Computed values

Task: estimate the r2SCAN with HSE06 band edges result for Cd2SeTe(001) with a Mo overlayer (remark: this method failed a lab check: a barrier's change between two contacts on one III–V crystal; this method failed a lab check: a barrier's change between two nitrides or other such compounds on Si or Ge).
Answer: n-type Schottky barrier height 0.112 eV and p-type Schottky barrier height 0.985 eV

Task: estimate the r2SCAN+rVV10 with HSE06 band edges result for Im-3m Fe(100) on C2/c NdB3O6(10-1) (remark: this method failed a lab check: a barrier's change between two metals on one substrate; 4f levels left out).
Answer: n-type Schottky barrier height 2.91 eV and p-type Schottky barrier height 4.53 eV

Task: estimate the r2SCAN+rVV10 with HSE06 band edges result for a bcc Li(110) contact to monoclinic PbTi3O7(001) (remark: this method failed a lab check: a barrier's change between two metals on one substrate).
Answer: n-type Schottky barrier height 0.837 eV and p-type Schottky barrier height 2.45 eV

Q: What does r2SCAN+rVV10 with HSE06 band edges give for a fcc Au(110) contact to trigonal CaMg2Bi2(0001) (remark: this method failed a lab check: a barrier's change between two metals on one substrate)?
A: The n-type Schottky barrier height is 0.803 eV.

Task: estimate the r2SCAN+rVV10 with HSE06 band edges result for a rhombohedral Ti2O3(11-20) contact to rock-salt MgO(100) (remark: this method failed a lab check: a barrier's change between two metals on one substrate).
Answer: n-type Schottky barrier height 2.45 eV and p-type Schottky barrier height 4.24 eV

Task: estimate the r2SCAN+rVV10 with HSE06 band edges result for a monoclinic Ta2Te3(20-1) contact to cubic RbCl(100) (remark: this method failed a lab check: a barrier's change between two metals on one substrate).
Answer: n-type Schottky barrier height 3.95 eV and p-type Schottky barrier height 2.35 eV

Task: estimate the r2SCAN+rVV10 with HSE06 band edges result for a trigonal Ag2F(10-10) contact to orthorhombic SrN6(001) (remark: this method failed a lab check: a barrier's change between two metals on one substrate).
Answer: n-type Schottky barrier height 2.78 eV and p-type Schottky barrier height 2.14 eV

Task: estimate the r2SCAN+rVV10 with HSE06 band edges result for a rutile IrO2(110) contact to orthorhombic CaSc2O4(001) (remark: this method failed a lab check: a barrier's change between two metals on one substrate).
Answer: n-type Schottky barrier height 3.44 eV and p-type Schottky barrier height 1.75 eV

Q: What does r2SCAN+rVV10 with HSE06 band edges give for Pnma Cr3C2(001) on Fm-3m K2Te(110) (remark: this method failed a lab check: a barrier's change between two metals on one substrate)?
A: The n-type Schottky barrier height is 0.135 eV and the p-type Schottky barrier height is 2.65 eV.

Task: estimate the r2SCAN+rVV10 with HSE06 band edges result for a δ-Ni2Si(100) contact to α-ZnAl2S4(100) (remark: this method failed a lab check: a barrier's change between two metals on one substrate).
Answer: n-type Schottky barrier height 1.38 eV and p-type Schottky barrier height 2.03 eV

Q: What does r2SCAN+rVV10 with HSE06 band edges give for a monoclinic TaSb2(001) contact to monoclinic ZrO2(11-1) (remark: this method failed a lab check: a barrier's change between two metals on one substrate)?
A: The n-type Schottky barrier height is 1.21 eV and the p-type Schottky barrier height is 3.99 eV.

Q: What does r2SCAN+rVV10 with HSE06 band edges give for monolayer ZrSe3 on Ta2Se (remark: this method failed a lab check: a barrier's change between two contacts, against spectra)?
A: The n-type Schottky barrier height is 0.602 eV and the p-type Schottky barrier height is 0.621 eV.